DFT results

Compound, Symmetry, System, Method, Remark, Result
Sr₃Sc₂O₆, "I4/mmm, no. 139", Sr antisite on the Sc site (Sr_Sc), r2SCAN with HSE06 band edges, -, 0–0 transition energy for electron capture starting from charge state 0 3.21 eV; Franck-Condon shift d_FC for capture of an electron by a center of charge 0 1.34 eV; average vibrational quantum for electron capture by a centre of charge 0 40 meV; Huang–Rhys factor (lower bound) for electron capture in the 0 charge state 33.3; classical activation energy for non-radiative electron capture by a centre of charge 0 0.65 eV; PL band maximum ħω_max for radiative capture of a CBM electron in charge state 0 1.87 eV
YScO₃, "Ibca, no. 73", "Sc-site vacancy (V_Sc), Wyckoff site 8b, x = 0.25, y = 0.25, z = 0.25", r2SCAN with HSE06 band edges, further charges may be stable, 0–0 transition energy for electron capture starting from charge state -2 3.98 eV; Franck-Condon shift d_FC for capture of an electron by a center of charge -2 1.12 eV; average vibrational quantum for electron capture by a centre of charge -2 54 meV; Huang–Rhys factor (lower bound) for electron capture in the -2 charge state 20.8; classical activation energy for non-radiative electron capture by a centre of charge -2 1.82 eV; PL band maximum ħω_max for radiative capture of a CBM electron in charge state -2 2.86 eV